V_Si near the interface of 4H-SiC with SiO2 on both polar c-plane faces, 3.2 Å into 4H-SiC from interface 1 (Si face, (0001), 4H-SiC/SiO2), site bonded to 4 C
functional: TASK
remark: one site in one model; the same calculation in HSE06 missed its lab check
effective correlation energy U_eff at charge state -2: 0.73 eV
effective correlation energy U_eff at charge state -3: 0.53 eV

O_i in amorphous InGaZnO4 with a low mass density of 4.75 g/cm³, site with a peroxide configuration at q = 0, O–Ga = 1.91 Å and O–In = 2.21 Å on one O, O–Zn = 2.06 Å and O–In = 2.22 Å on the other
functional: hybrid DFT (HSE06)
remark: a learned potential made the glass; not checked against measurements, and a related check on crystals missed; a single hole may be bound too weakly; one site in one model; a lower form of another sort isn't counted
effective correlation energy U_eff: -0.43 eV

N on O's site in amorphous In-Ga-Zn oxide (In:Ga:Zn = 2:1:1), at an O site originally bonded to Ga at 1.86 Å, Ga at 1.88 Å, Zn at 2.10 Å, In at 2.14 Å
functional: hybrid DFT (HSE06)
remark: a learned potential made the glass; not checked against measurements, and a related check on crystals missed; a single hole may be bound too weakly; one site in one model
effective correlation energy U_eff: -1.06 eV

O2 as a molecular interstitial in an amorphous oxide with cation composition In:Zn = 1:3, at the edge of a void, where it stays an S = 1 O2 molecule at net charge 0, neither O attached to a metal atom
functional: HSE06 (relaxed in HSE06)
remark: a learned potential made the glass; not checked against measurements, and a related check on crystals missed; one site in one model
effective correlation energy U_eff: -0.09 eV

self-trapped holes (a peroxide at charge +2) in amorphous In-Ga oxide (In:Ga = 1:2), on atoms within a few Å of an O site at the top of the valence band, originally bonded to Ga at 1.84 Å, Ga at 1.88 Å, Ga at 1.96 Å
functional: HISS
remark: a learned potential made the glass; not checked against measurements, and a related check on crystals missed; a single hole may be bound too weakly; one site in one model
effective correlation energy U_eff: -1.27 eV

O_i defect in amorphous In-Ga-Zn oxide, cation ratio In:Ga:Zn = 2:1:2, site where it relaxes to a peroxide ion in the 0 charge state, with one O coordinated to Zn at 1.94 and 1.95 Å and the other to Ga at 1.90 Å and Zn at 2.10 Å
functional: hybrid DFT (HSE06)
remark: a learned potential made the glass; not checked against measurements, and a related check on crystals missed; a single hole may be bound too weakly; one site in one model
effective correlation energy U_eff: -1.24 eV

self-trapped holes (a peroxide at charge +2) in amorphous Ga2O3, on atoms within a few Å of an O site at the top of the valence band, originally bonded to Ga at 1.87 Å, Ga at 1.98 Å, Ga at 2.07 Å
functional: HSE06 (relaxed in HSE06)
remark: a learned potential made the glass; not checked against measurements, and a related check on crystals missed; one site in one model
effective correlation energy U_eff: -0.43 eV

amorphous indium zinc oxide (1:1 In:Zn) with one O replaced by N, fourfold oxygen site, bonds of 1.93, 1.95 and 2.18 Å to Zn and 2.05 Å to In before defect formation
functional: HSE06 (relaxed in HSE06)
remark: a learned potential made the glass; not checked against measurements, and a related check on crystals missed; one site in one model
effective correlation energy U_eff: -0.14 eV

N on O's site in amorphous In2O3, at an O site originally bonded to In at 2.04 Å, In at 2.05 Å, In at 2.10 Å
functional: DFT (r2SCAN)
remark: a learned potential made the glass; not checked against measurements, and a related check on crystals missed; a single hole may be bound too weakly; one site in one model; may include the glass's own relaxation
effective correlation energy U_eff: -0.55 eV

O_i defect in amorphous In-Ga-Zn oxide, cation ratio In:Ga:Zn = 3:1:2, site where it relaxes to a peroxide ion in the 0 charge state, with one O coordinated to In at 2.15 and 2.17 Å and the other to Zn at 2.00 Å and In at 2.26 Å
functional: HISS
remark: a learned potential made the glass; not checked against measurements, and a related check on crystals missed; a single hole may be bound too weakly; one site in one model
effective correlation energy U_eff: -0.80 eV

substitutional nitrogen impurity (N_O) in amorphous In-Ga-Zn-O of composition In:Ga:Zn = 4:2:3, host O site with Ga/Zn/Zn/In neighbours originally at 1.82/1.97/2.02/2.26 Å
functional: HSE06 (relaxed in HSE06)
remark: a learned potential made the glass; not checked against measurements, and a related check on crystals missed; one site in one model
effective correlation energy U_eff: -0.20 eV

an O vacancy near the interface of HfO2/SiO2 on Si(001), 1.1 Å into the amorphous HfO2 from interface 2, the first interface of SiO2 with HfO2, at a site bonded to 3 Hf
functional: DFT (r2SCAN)
remark: one site in one model; not converged with the cell's size; a lower structure may be missing; the same calculation in HSE06 missed its lab check
effective correlation energy U_eff at charge state +1: -0.01 eV

vacant Si site near the boundary between HfO2 and a Si(001) substrate, in Si, 8.5 Å from interface 1 (upper Si(001) face in contact with HfO2), site coordinated by 4 Si
functional: DFT (r2SCAN)
remark: one site in one model; the same calculation in HSE06 missed its lab check
effective correlation energy U_eff at charge state +1: 0.43 eV

H_i near the SiO2/Si0.75Ge0.25(001) interface, Si0.75Ge0.25 strained to Si, distance to interface 2 = 2.0 Å, in a-SiO2, CN(O) = 1 at q = +1, CN(H) = 1 at q = -1
functional: hybrid DFT (HSE06)
remark: one site in one model; the defect moves or rebonds away from this site; its depth differs with its charge; this method missed its lab check
effective correlation energy U_eff at charge state 0: -0.04 eV

amorphous indium zinc oxide (1:5 In:Zn) with one O replaced by N, O site, first shell in the undefected cell: 2 Zn at 1.98, 2.01 Å + 2 In at 2.16, 2.23 Å
functional: hybrid DFT (HSE06)
remark: a learned potential made the glass; not checked against measurements, and a related check on crystals missed; a single hole may be bound too weakly; one site in one model
effective correlation energy U_eff: -0.08 eV

O interstitial near the amorphous HfO2/amorphous InGaZn4O7 interface, 1.2 Å inside a-HfO2 from interface 1, coordinated by 2 O (q = +2) or by 2 Hf and 1 Zn (q = -2)
functional: hybrid DFT (HSE06)
remark: one site in one model; includes a wider rearrangement of the stack; the defect moves or rebonds away from this site; this method missed its lab check
effective correlation energy U_eff at charge state -1: -0.49 eV

a Si vacancy near the interface of HfO2/SiO2 on Si0.75Ge0.25(001) strained to Si, 1.7 Å into the Si0.75Ge0.25 from interface 1, the upper (001) face of Si0.75Ge0.25 against SiO2, at a site bonded to 1 Ge + 3 Si
functional: hybrid DFT (HSE06)
remark: one site in one model; a nearby site is lower; a lower state of another sort isn't counted; includes a wider rearrangement of the stack; this method missed its lab check
effective correlation energy U_eff at charge state 0: 0.70 eV

interstitial oxygen in amorphous indium gallium oxide (In:Ga = 1:1), site forming a peroxide in charge state 0, one O bonded to Ga (1.91 Å) and In (2.34 Å), the other to two In (2.13 and 2.28 Å)
functional: hybrid DFT (HSE06)
remark: a learned potential made the glass; not checked against measurements, and a related check on crystals missed; a single hole may be bound too weakly; one site in one model; includes a lasting rearrangement of the glass
effective correlation energy U_eff: -0.49 eV

peroxide state of self-trapped holes (charge +2) in amorphous In-Zn oxide with cation ratio In:Zn = 2:1, on atoms within a few Å of an O site at the top of the valence band, originally bonded to Zn at 1.91 Å, Zn at 2.13 Å, In at 2.14 Å, In at 2.18 Å
functional: hybrid DFT (HSE06)
remark: a learned potential made the glass; not checked against measurements, and a related check on crystals missed; a single hole may be bound too weakly; one site in one model; includes a lasting rearrangement of the glass
effective correlation energy U_eff: -0.85 eV

Si vacancy near the interface of SiO2 on Si(001) under 1.5% biaxial tension, site with 4 bonded Si neighbours, 7.6 Å into Si from interface 1
functional: TASK
remark: one site in one model; the defect moves or rebonds away from this site; the same calculation in HSE06 missed its lab check
effective correlation energy U_eff at charge state -1: 0.42 eV

an As vacancy near the interface of Al2O3 on cation-terminated In0.5Ga0.5As(001), 4.8 Å into the In0.5Ga0.5As from interface 2, the lower cation-terminated (001) face of In0.5Ga0.5As against Al2O3, at a site bonded to 2 Ga + 2 In
functional: hybrid DFT (HSE06)
remark: one site in one model; includes a wider rearrangement of the stack; this method missed its lab check
effective correlation energy U_eff at charge state -1: 0.69 eV

interstitial O2 molecule in a-InGaZnO of composition In:Ga:Zn = 1:3:6, at the edge of a void, where it stays an S = 1 O2 molecule at net charge 0, neither O attached to a metal atom
functional: HISS
remark: a learned potential made the glass; not checked against measurements, and a related check on crystals missed; one site in one model
effective correlation energy U_eff: 0.13 eV

substitutional nitrogen impurity (N_O) in amorphous In-Ga-Zn-O of composition In:Ga:Zn = 10:1:1, O site with Ga–O = 1.83 Å, Zn–O = 1.94 Å and In–O = 2.13 Å before defect formation
functional: DFT (r2SCAN)
remark: a learned potential made the glass; not checked against measurements, and a related check on crystals missed; a single hole may be bound too weakly; one site in one model; may include the glass's own relaxation
effective correlation energy U_eff: 0.81 eV